First-principles data

With BEEF-vdW, we obtain for PtPdMo (space group No. 65) a D(E) averaged from about 0.2 eV below to about 0.2 eV above E$_{F}$ of 0.844 states/eV per atom.

With AM05, we obtain for Ni$_{3}$Pd$_{2}$Co$_{3}$ (space group No. 156) a D(E) averaged from about 0.2 eV below to about 0.2 eV above E$_{F}$ of 1.185 states/eV per atom, a near-E$_{F}$ spin polarization of -71.40 % and a maximum spin magnetic moment on a single atom of 1.805 Bohr magnetons.